1. aqueous cleavage of the Si-O bond of SiH(OH)2-OSiH3 (a cluster model of hydrogen silsesquioxane) by acid hydrolysis with H3O⁺, associative pathway, 3 additional explicit waters, etchant concentration 1 mol/L: r2SCAN-D4/SMD//B3LYP-D4 (remark: this method missed its lab check; probably too high, as the hydronium must stay beside the bond) Gibbs free energy of the reactant complex relative to the separated reactants at 25 °C 28.4 kJ mol⁻¹, Gibbs free energy of the first transition state (Si-O bond formation and H transfer) relative to the separated reactants at 25 °C 78.9 kJ mol⁻¹, ΔG(INT) vs. separated reactants (adduct, 25 °C) 78.5 kJ mol⁻¹, ΔG(separated reactants → TS2) for Si–O bond cleavage with transfer of hydrogen at 25 °C 76.6 kJ mol⁻¹, ΔG(separated reactants → product complex) at 25 °C 41.5 kJ mol⁻¹
2. Si (elemental silicon), (C_Si–Coᵢ) defect complex, charge 0, spin 1/2, about C2v symmetry, nucleus: Si with 4 Si at 2.36 to 2.44 Å, 4.7 Å from the atom with the most spin, mean of 2 alike: PBEsol on HSE06 geometries N↑ − N↓ in the atom's Voronoi cell 0.000 electrons